First-principles data

Formula; Functional; Remark; Result
the reaction Al(C2H5)(EtCp)* → Al(EtCp)* + C2H5* on Al-terminated NiAl(100); rev-vdW-DF2; the saddle is mainly another motion than the bond's breaking; "Al-C separation at the saddle point for the dissociating bond 3.46 angstrom; transition-state imaginary-mode wavenumber with immobile slab atoms, sign dropped 40 cm-1; net adsorbate charge at the transition state from Bader analysis -3.35 e; change in forward activation energy on including zero-point energy -0.04 eV"
reaction Al(EtCp)(CH3)* → Al(CH3)* + (EtCp)* on Al-terminated Ni2Al3(10-11); rev-vdW-DF2; -; "Al-C separation at the saddle point for the dissociating bond 2.99 angstrom; transition-state imaginary-mode wavenumber with immobile slab atoms, sign dropped 21 cm-1; change in forward activation energy on including zero-point energy 0.01 eV"